{"formula": "ZnGePAs", "sg": "R3m", "xc": "PET-OMat-S (machine-learned potential)", "bulk elastic modulus [GPa]": 59}
{"formula": "FeGa", "sg": "Cmcm", "xc": "r2SCAN+rVV10", "remark": "not the ground state", "E_f [eV atom⁻¹]": 0.04}
{"formula": "IrPt4", "sg": "I4/m", "case": "+2% uniaxial strain along [110]", "xc": "DFT (r2SCAN)", "volume per atom [Å³/atom]": 15.1}
{"formula": "15R-zinc sulfide", "case": "+1.6% biaxial strain in the (0001) plane, other dimensions held", "xc": "DFT (PBEsol)", "static dielectric constant κ": 9.3, "expt.": "unstrained ZnS (cubic, F-43m): static permittivity 8 (298 K)"}